CaMg4Pd5 in P4/mmm | r2SCAN | elastic constant C11 95.6 GPa | elastic constant C12 89.9 GPa | elastic constant C13 82.5 GPa | elastic constant C33 131 GPa | elastic constant C44 48.1 GPa | elastic constant C66 47.4 GPa
Th2Co2Au in Cmmm | r2SCAN | small-sphere absorption in water over the 400–700 nm range 13 μm²/μm³ | small-sphere absorption in water over the 700–1350 nm range 4.2 μm²/μm³
C18S2F10 in P-1 | r2SCAN+rVV10 shifted to the HSE06 gap | direct-transition absorption onset at α = 1 × 10⁴ cm⁻¹ 3.04 eV | computed absorption onset relative to the band gap 0.16 eV | direct-transition absorption onset at α = 10 × 10⁴ cm⁻¹ 3.09 eV | α at 589 nm (direct transitions only) 0.00 per μm | ideal solar cell efficiency for a 0.5 μm thick absorber with direct absorption only 4.3 %
Au6Ba2Sr in P6/mmm | r2SCAN | compression modulus 53 GPa